Crystal; Symmetry; Functional; ΔH_f [eV per atom]
Bi3Sb3Se4S2; P3m1; r2SCAN+D3(BJ); -0.25